Computed values

| Compound | Space group | System | Theory | Result |
|---|---|---|---|---|
| InAlN2 | Cm | -1.5% uniaxial strain along [010] | PBEsol | E_strain 2.065 meV atom⁻¹; σ (uniaxial, tension positive) -3.367 GPa |
| monoclinic ordered Ge₀.₆₂₅Si₀.₃₇₅ | Cm, #8 | biaxially strained by +3% in the (001) plane, cell otherwise fixed | LDA | E_strain 21.94 meV atom⁻¹; mean biaxial stress (tension positive) 5.136 GPa |
| monoclinic ordered In₀.₇₅Ga₀.₂₅N | Cm, #8 | biaxially strained by +2.4% in the (001) plane | PBE | E_strain 11.14 meV atom⁻¹; mean biaxial stress (tension positive) 4.881 GPa |
| berthierite (FeSb₂S₄) | - | biaxially strained by -2.4% in the (001) plane | r2SCAN | E_strain 9.475 meV atom⁻¹; mean biaxial stress (tension positive) -3.182 GPa |